DFT results

crystal	space group	functional	result
SrY2MnN4	Cmcm	DFT-r2SCAN	nearest-neighbour Mn–N distance 1.79 Å; nearest-neighbour Y–N distance 2.32 Å; nearest-neighbour Sr–N distance 2.83 Å
Na4CuPd3O8	C2/m	r2SCAN+U	Cu-site V_zz -7.38 ×10²¹ V/m²; EFG asymmetry parameter η at the Cu site 0.24; size of the Cu NMR quadrupolar coupling C_Q 39.3 MHz; position of the highest-frequency peak in the copper NQR spectrum 19.8 MHz
Ca3Rh2In3	P-62m	DFT-r2SCAN	unscreened Drude ħω_p 5.27 eV; smallest principal value of unscreened ħω_p 4.74 eV; lowest volume plasmon energy E_p 9.45 eV; plasmonic FOM (−Re ε/Im ε) at 633 nm 0.37; opaque-surface solar absorptance α_sol 33 %; visible light transmittance of a 10 nm film 31 %
Pb2NiUS5	Cmc21	DFT-r2SCAN	Pb 6s partial density of states at the Fermi level per eV per Pb atom 0.004; Pb 6p partial density of states at the Fermi level per eV per Pb atom 0.048; Ni 3d partial density of states at the Fermi level per eV per Ni atom 1.63; U 6d partial density of states at the Fermi level per eV per U atom 0.11; U 5f partial density of states at the Fermi level per eV per U atom 1.04; S 3p partial density of states at the Fermi level per eV per S atom 0.099
BaMg7Al5	Imm2	DFT-r2SCAN	ε_2^inter(0.5 eV) 127; ε_2^inter(0.75 eV) 90; ε_2^inter(1 eV) 64; ε_2^inter(1.25 eV) 48; ε_2^inter(1.5 eV) 37; ε_2^inter(2 eV) 22
Hf2ON2	P1	r2SCAN + SOC	spin-splitting energy ΔE (VB) 22 meV; conduction-electron spin splitting 0.00 meV; spin-splitting strength α in the conduction band 0.06 eV Å
AcMgGeBr	R-3m	r2SCAN + SOC	r2SCAN gap with SOC 1.12 eV
KNaMoO2F4	P4/nmm	DFT-r2SCAN	m_n* parallel to the (001) plane 8.2 m₀
Tl2GeIBrCl2	I4mm	r2SCAN+rVV10	m_e* 0.32 m₀
Y3Pt2Zn4	C2/m	DFT-r2SCAN	spectral position of the reflectivity minimum 400 nm; reflectivity at the bottom of the spectral dip 34 %
Cs8AuI3Br4	R-3m	r2SCAN+rVV10	average Cs Bader charge 0.82 e; average Au Bader charge -0.80 e; average I Bader charge -0.81 e; average Br Bader charge -0.84 e
RbCuTeBr6	C2	r2SCAN + SOC	r2SCAN gap with SOC 1.14 eV
Mn3FePt12	P4/mmm	DFT-r2SCAN	shear modulus μ 93.0 GPa; elastic modulus 246 GPa; Poisson coefficient 0.32; ρ 17.9 g/cc; bulk modulus under hydrostatic loading 233 GPa; universal anisotropy 0.41
Ta5Nb6Sb	Immm	DFT-r2SCAN	atomic volume 18.2 Å^3/atom
BaWS4	I41/a	r2SCAN+rVV10	nearest-neighbour W–S distance 2.19 Å; nearest-neighbour Ba–S distance 3.22 Å
Ca2Cu15Ag2	R-3m	DFT-r2SCAN	perceptual lightness L* 83; a* value 6; CIELAB yellow-blue coordinate b* 5; C* value in CIELAB color space 8